As on Ga's site next to Sn on Ga's site in zinc-blende GaAs (F-43m) (charge 0, spin 1/2, about Cs symmetry, nucleus: As with 4 Ga at 2.44 to 2.45 Å, 5.57 Å from the atom with the most spin, mean of 2 alike) was studied in PBEsol on HSE06 geometries (remark: the isotropic part lacks core polarization; in a test radical the isotropic part was over 25% off the all-electron value), where its ⁷⁵As isotropic hfcc equals 42.3 MHz and its b(⁷⁵As) (anisotropic hf term, A∥ = a + 2b) equals 3.82 MHz.